When the (11-20) surface of La3Pd2Ag [R-3c] (11.5 Å film) is calculated with DFT-HSE06, the computed energy band gap is 0.00 eV.

When an iridium-on-silicon substitution in epsilon-iron monosilicide [P2<sub>1</sub>3] (25% Ir doping) is calculated with DFT (LDA) (remark: doubtful: the moment doesn't fit the electron count, so bands are partly filled on this k-mesh), the total spin moment per cell is 5.412 Bohr magnetons and the largest atomic spin magnetic moment is 1.356 Bohr magnetons.

We ran r²SCAN+D3(BJ) on neutral antisite cadmium on the zirconium sublattice in CdZrF<sub>6</sub> (cadmium hexafluorozirconate) [Fm-3m] (supercell of 32 atoms) and found that its computed largest eigenvalue gap in the neighborhood of the Fermi level is 5.311 eV and its computed electronic gap between occupied and empty levels is 0.080 eV.

We ran DFT-PBEsol on BaZnIn<sub>4</sub> [Cmcm] and found that its bulk modulus K is 43 GPa.

We ran DFT-PBEsol on a selenium-on-iridium substitution in pyrite-type iridium dioxide (site fraction 1/16) and found that its energy of substitution is 1.34 eV.

We ran DFT-HSE06 on the (1 0 1) surface plane of Ni<sub>2</sub>AuSn [I4/mmm] (film 8.8 angstroms in thickness) and found that its computed energy band gap is 0.00 eV.

We ran r²SCAN+D3(BJ) on the (0 0 1) surface plane of Hf<sub>5</sub>Bi<sub>4</sub> [I4/m] (film 5.7 angstroms in thickness) and found that its E<sub>surf</sub> is 1.37 J/m^2.

We ran DFT (LDA) on the (11-20) surface plane of HgZn<sub>2</sub>S<sub>2</sub>Se [P3m1] (film 9.9 angstroms in thickness) (remark: doubtful: it includes the strain energy of another functional's geometry) and found that its E<sub>surf</sub> is 0.42 J/m^2.

When neutral interstitial hydrogen in Pd<sub>2</sub>InO<sub>4</sub> [I4<sub>1</sub>/a] (supercell of 28 atoms) is calculated with AM05, the mean density of states in a window of roughly ±0.4 eV centred on E<sub>F</sub> is 0.226 states/eV per atom.

When a neutral missing carbon atom (site 3 of 4) in Ge<sub>7</sub>Si<sub>3</sub>C<sub>4</sub> [Cm] (42-atom cell, μ<sub>i</sub> = μ<sub>i</sub>(pure element)) is calculated with DFT-PBEsol, the formation energy E<sub>f</sub> is 0.23 eV.

When the (1 1 0) surface plane of Zr<sub>4</sub>NO [I4<sub>1</sub>md] (film 10.7 angstroms in thickness) is calculated with DFT-r2SCAN, the work function φ is 3.45 eV.

We ran BLYP on the (100) surface of LaY4As5 [C2/m] (11.9 Å film) (remark: doubtful: it includes the strain energy of another functional's geometry) and found that its E<sub>surf</sub> is 1.39 J/m^2.

When a (001) film of La3Ga2Ge4 (about 8 Å thick (on the ordered crystal's own axes), with Zn for the outermost Ga) is calculated with HISS+SOC, the work function φ is 3.87 eV.

When a titanium-on-bismuth substitution in BaCuBiTe<sub>3</sub> [P-1] (site fraction 1/6) is calculated with DFT-HSE06 (remark: doubtful: it includes the strain energy of another functional's geometry), the energy of substitution is -1.67 eV.

We ran DFT-PBEsol on a chlorine-on-oxygen substitution in Ca<sub>3</sub>ZnO [R-3m] (site fraction 1/7) and found that its mean density of states in a window of roughly ±0.4 eV centred on E<sub>F</sub> is 0.638 states/eV per atom.

When a tellurium-on-copper substitution in CuO (copper(II) oxide) [P4<sub>2</sub>/mmc] (site fraction 1/16) is calculated with DFT-HSE06, the mean density of states in a window of roughly ±0.4 eV centred on E<sub>F</sub> is 0.380 states/eV per atom.